r2SCAN predicts that cubic SnAuTi6 (space group Pm-3, #200) has a magnetic moment per atom of 0.00 μB per atom.